1. Ni4Co5 (I4/mmm): PBEsol near-Fermi-level density of states (DOS, window half-width ≈ 0.2 eV) 1.021 states/eV per atom, spin polarization P close to the Fermi level -70.18 %, maximum atom-resolved spin moment 1.637 μ_B
2. Ni5IrTaTi (Pmm2): LDA (remark: doubtful: the average over energy may be far from the value at the Fermi level itself, and can even change the other way) near-Fermi-level density of states (DOS, window half-width ≈ 0.2 eV) 0.402 states/eV per atom
3. Nb2Si2CGe3 (Cmm2): PET-MAD-S 1.6 (machine-learned potential) lowest zone-centre optic mode frequency (negative when imaginary) 36.97 cm-1
4. Hg4SSe2Te (P4mm): PBEsol mass density 9.858 g/cm³, mean nearest-neighbor separation 2.763 Å, lattice constant a 4.050 Å, unit-cell parameter c 11.50 Å, mean first-shell distance ⟨R⟩ for the Hg site 2.854 Å
5. FeZrMgGe2 (C2/m): WC near-Fermi-level density of states (DOS, window half-width ≈ 0.2 eV) 0.685 states/eV per atom
6. Ni2Pt3Ti5Ge5 (C2), 10 GPa: r²SCAN average volume per atom 15.6 Å3/atom
7. CdSnMg2Te4 (C2/m): PET-MAD-S 1.6 (machine-learned potential) (remark: without LO-TO splitting) highest-frequency Γ mode without LO–TO splitting 203 cm-1
8. TiNbSe4 (Cmmm): LDA near-Fermi-level density of states (DOS, window half-width ≈ 0.2 eV) 0.543 states/eV per atom
9. AlYSc2O6 (R-3): r²SCAN formation energy per atom -3.62 eV atom⁻¹
10. CuFe4Ta5 (P4/mmm), lattice parameters set to Hf5Fe4Cu values: PBEsol mean nearest-neighbor separation 2.690 Å, mean first-shell distance ⟨R⟩ for the Ta site 2.805 Å
11. Sn4Pd4EuSr (P4mm): r²SCAN formation energy per atom -0.76 eV atom⁻¹
12. CH8N4O4Te (P-1): HSEsol effective mass of electrons 0.94 m_e
13. V2Cu (Fmmm), +1.6% biaxial strain in the (001) plane: PBEsol calculated band gap 0.00 eV
14. Mn4Sc2SiGeC2 (Amm2): PBEsol near-Fermi-level density of states (DOS, window half-width ≈ 0.2 eV) 0.635 states/eV per atom, spin polarization P close to the Fermi level 2.05 %, maximum atom-resolved spin moment 1.053 μ_B
15. La2LiO3H (Immm), +1.5% [100]/[010] shear strain: MS-PBEl effective mass of electrons 0.66 m_e
16. Sn4PbCdSe6 (C2/m): r²SCAN (remark: doubtful) mh* (harmonic average over directions) 0.233 m_e
17. Ga2Ni4ZrHf3Sb2 (C2): PBEsol average volume per atom 17.4 Å3/atom
18. LaPtSbO6 (P312): HSE06 calculated band gap 4.21 eV
19. γ-MoC: PBEsol+SOC near-Fermi-level density of states (DOS, window half-width ≈ 0.2 eV) 0.217 states/eV per atom
20. Ba4SbTe2F (I4/mmm): HSE06 formation energy per atom -2.00 eV atom⁻¹
21. Si5Ge4Sn (Imm2), 6 GPa: HSE06 average volume per atom 21.0 Å3/atom
22. Ca2HfNb3Ir4 (C222), at 4 GPa: r²SCAN lattice constant a 6.264 Å, unit-cell parameter b 10.39 Å, unit-cell parameter c 6.266 Å, mass density 10.63 g/cm³, mean nearest-neighbor separation 2.714 Å, shortest Hf–X distance (X in the first shell) 2.627 Å
23. Co12NbTaTi2 (P4/mmm), +1.6% uniaxial deformation along [100], cell otherwise fixed: MS1 near-Fermi-level density of states (DOS, window half-width ≈ 0.4 eV) 0.652 states/eV per atom
24. Ag4SnSiS6 (Cm), +1.5% shear strain between [100] and [010]: PET-MAD-S 1.6 (machine-learned potential) strain energy per atom 0.165 meV per atom, σ_shear 0.154 GPa
25. Zn2Pb3SeTe4 (R3m): LDA (remark: doubtful: it includes the strain energy of another functional's geometry) formation energy per atom -0.28 eV atom⁻¹
26. CoTiSi (Pnma), under biaxial strain of -0.8% in the (001) plane: r²SCAN average volume per atom 12.7 Å3/atom
27. AlPtCr (P6_3/mmc): PBEsol (remark: not the ground state) lowest zone-centre optic mode frequency (negative when imaginary) 73.20 cm-1
28. Ag2V3 (I4/mmm): PET-OMat-S (machine-learned potential) bulk modulus K 121 GPa
29. ZnHgSeTe (Pmn2_1): r²SCAN formation energy per atom -0.44 eV atom⁻¹
30. Al8As7Sb (I-42m): r²SCAN calculated Eg (direct) 1.638 eV
31. N (P-1), 1 GPa: rev-vdW-DF2 mh* (harmonic average over directions) 4.260 m_e
32. CuNi2Co2 (R3m): PBEsol+DMFT maximum PM-phase persistent d-shell moment 0.927 μ_B, maximum equal-time d-shell moment 1.648 μ_B, mass enhancement m*/m 2.316